Q: What does r²SCAN give for melt-quenched amorphous Si39.6O23N37.5 (remark: a learned potential made the glass)?
A: The static dielectric constant is 7.08.

Q: What does r²SCAN give for amorphous Si65La30B5 oxide (remark: a learned potential made the glass)?
A: The static dielectric constant is 9.12.

Task: estimate the r2SCAN with HSE06's shift result for melt-quenched amorphous Ge-doped ZnO (24 cation % Ge) (remark: a learned potential made the glass).
Answer: n at 633 nm 1.932

Task: estimate the r2SCAN+rVV10 result for melt-quenched amorphous IGZO (Zn:Ga:In = 70:20:10) (remark: a learned potential made the glass).
Answer: dens. 5.578 g/cm^3, modulus of elasticity in tension 92.4 GPa, ⟨CN_cation⟩ 4.32, average bond length d_avg 1.984 angstrom and E_form -1.67 eV atom⁻¹

Q: What does r²SCAN give for melt-quenched amorphous B/Al-doped SiO2 (12 cation % B and 10 cation % Al) (remark: a learned potential made the glass)?
A: The static dielectric constant is 3.95.

Task: estimate the r2SCAN+rVV10 result for melt-quenched amorphous (Hf0.58Zr0.36Si0.06)O2 (remark: a learned potential made the glass).
Answer: dens. 7.620 g/cm^3, modulus of elasticity in tension 143 GPa, ⟨CN_cation⟩ 6.30, average bond length d_avg 2.098 angstrom and E_form -3.65 eV atom⁻¹

Task: estimate the r2SCAN with HSE06's shift result for amorphous Si58Ca37Al5 oxynitride with 44% N (remark: a learned potential made the glass).
Answer: calculated optical band gap E_g from the Tauc plot 4.92 eV and n at 633 nm 1.814

Q: What does r2SCAN with HSE06's shift give for amorphous Si66La34 oxynitride with 15% N (remark: a learned potential made the glass)?
A: The n at 633 nm is 1.803.